Calculated properties

r2SCAN + SOC predicts that the Mg-Co-Ga compound Mg2CoGa (P63/mmc, hexagonal) has an anisotropy constant K of 0.13 MJ/m³ and an anisotropy energy E_ani of 0.055 meV per magnetic atom. r2SCAN + SOC gives Ni13Cu3 (Amm2) an anisotropy constant K of 0.052 MJ/m³ and an anisotropy energy E_ani of 0.0042 meV per magnetic atom. r2SCAN + SOC predicts that the La-Fe compound La2Fe3 (P-3m1, trigonal) has an anisotropy constant K of 1.35 MJ/m³ and an anisotropy energy E_ani of 0.32 meV per magnetic atom. r2SCAN + SOC predicts that the Y-Fe-Al compound Y3Fe7Al2 (R-3m, rhombohedral) has an anisotropy constant K of -0.23 MJ/m³ and an anisotropy energy E_ani of -0.040 meV per magnetic atom. r2SCAN + SOC predicts that the La-Ni-Rh compound LaNi4Rh (Cmmm, orthorhombic) has an anisotropy constant K of 0.43 MJ/m³, an anisotropy energy E_ani of 0.047 meV per magnetic atom, a magnetic anisotropy field HK of 3.7 T, a magnetic hardness parameter of 2.52 and a theoretical (BH)_max of 17 kJ/m³. r2SCAN + SOC predicts that Mg2Fe3Ge (P63/mmc) has an anisotropy constant K of -1.97 MJ/m³ and an anisotropy energy E_ani of -0.37 meV per magnetic atom. r2SCAN + SOC predicts that the Fe-Rh-Cu compound FeRh2Cu (Fm-3m, cubic) has an anisotropy constant K of 0.50 MJ/m³ and an anisotropy energy E_ani of 0.16 meV per magnetic atom. r2SCAN + SOC gives the V-Ni-Al compound VNi14Al (P4/mmm, tetragonal) an anisotropy constant K of 0.59 MJ/m³, an anisotropy energy E_ani of 0.049 meV per magnetic atom, a magnetic anisotropy field HK of 3.4 T, a magnetic hardness parameter of 1.96 and a theoretical (BH)_max of 38 kJ/m³. r2SCAN + SOC predicts that titanium chromium germanide (TiCrGe) (Pnma, orthorhombic) has an anisotropy constant K of 0.030 MJ/m³ and an anisotropy energy E_ani of 0.0086 meV per magnetic atom. r2SCAN + SOC gives zirconium cobalt carbide (Zr3CoC) (Cmcm, orthorhombic) an anisotropy constant K of 0.047 MJ/m³ and an anisotropy energy E_ani of 0.025 meV per magnetic atom. r2SCAN + SOC gives the V-Mn-Ga compound VMn4Ga3 (P4/mmm, tetragonal) an anisotropy constant K of -0.12 MJ/m³ and an anisotropy energy E_ani of -0.017 meV per magnetic atom. r2SCAN + SOC gives the Ni-Pd-Ga compound NiPd6Ga2 (Fmmm, orthorhombic) an anisotropy constant K of 0.052 MJ/m³ and an anisotropy energy E_ani of 0.041 meV per magnetic atom. r2SCAN + SOC gives scandium iron carbide (Sc2Fe5C4) (Fmmm, orthorhombic) an anisotropy constant K of 0.25 MJ/m³, an anisotropy energy E_ani of 0.035 meV per magnetic atom, a magnetic anisotropy field HK of 1.6 T, a magnetic hardness parameter of 1.46 and a theoretical (BH)_max of 30 kJ/m³. r2SCAN + SOC gives V2RuRh3 (P2/m) an anisotropy constant K of 0.070 MJ/m³ and an anisotropy energy E_ani of 0.018 meV per magnetic atom. r2SCAN + SOC predicts that indium chromium tantalum oxide (InCrTaO6) (P42nm, tetragonal) has an anisotropy constant K of -0.0012 MJ/m³ and an anisotropy energy E_ani of -0.0008 meV per magnetic atom. r2SCAN + SOC predicts that Ca3Mn(SO4)2(OH)6·3H2O (P63/mmc) has an anisotropy constant K of -0.0002 MJ/m³ and an anisotropy energy E_ani of -0.0004 meV per magnetic atom. r2SCAN + SOC gives MoNiPt6 (P4/mmm) an anisotropy constant K of 0.23 MJ/m³ and an anisotropy energy E_ani of 0.17 meV per magnetic atom. r2SCAN + SOC gives the Fe-Ni-Rh compound FeNi2Rh5 (I4/mmm, tetragonal) an anisotropy constant K of 0.59 MJ/m³, an anisotropy energy E_ani of 0.13 meV per magnetic atom, a magnetic anisotropy field HK of 1.9 T, a magnetic hardness parameter of 1.07 and a theoretical (BH)_max of 128 kJ/m³. r2SCAN + SOC gives tungsten manganese arsenide (WMnAs2) (Pmn21, orthorhombic) an anisotropy constant K of 5.38 MJ/m³, an anisotropy energy E_ani of 2.2 meV per magnetic atom, a magnetic anisotropy field HK of 24 T, a magnetic hardness parameter of 4.67 and a theoretical (BH)_max of 62 kJ/m³. r2SCAN + SOC gives rubidium sodium vanadium fluoride (Rb2NaVF6) (R-3m, rhombohedral) an anisotropy constant K of -0.16 MJ/m³ and an anisotropy energy E_ani of -0.15 meV per magnetic atom. r2SCAN + SOC predicts that the Ti-Fe-Zn compound Ti2Fe2Zn (Immm, orthorhombic) has an anisotropy constant K of 0.089 MJ/m³, an anisotropy energy E_ani of 0.020 meV per magnetic atom, a magnetic anisotropy field HK of 0.92 T and a magnetic hardness parameter of 1.37. r2SCAN + SOC gives the Hf-Co-Ir compound Hf2Co3Ir (R-3m, rhombohedral) an anisotropy constant K of -4.18 MJ/m³ and an anisotropy energy E_ani of -0.76 meV per magnetic atom. r2SCAN + SOC predicts that the V-Cr-Ir compound VCrIr6 (P-6m2, hexagonal) has an anisotropy constant K of 4.11 MJ/m³ and an anisotropy energy E_ani of 2.8 meV per magnetic atom. r2SCAN + SOC gives the Hf-Co-Pd compound Hf2CoPd (C2/m, monoclinic) an anisotropy constant K of 0.22 MJ/m³ and an anisotropy energy E_ani of 0.093 meV per magnetic atom.